Computed values

Task: estimate the PET-MAD-S 1.6 (machine-learned potential) result for a neutral In-on-Nb antisite in NbCuIn2 (P4/mmm) (32-atom cell, from the pure elements).
Answer: defect formation enthalpy ΔHf 2.00 eV